Simulation summary

Formula  Space group  Functional  Number of electrons in occupied 3d states per Fe atom  Fe 3d-band center vs. VBM (occupied states) [eV]  Number of electrons in occupied 3d states per Ti atom  Ti 3d-band center vs. VBM (occupied states) [eV]  Number of electrons in occupied 2p states per O atom  O 2p-band center vs. VBM (occupied states) [eV]
triclinic Li2Fe2TiO5  P1, No. 1  r2SCAN+U  6.2  -3.73  2.0  -4.90  5.2  -4.15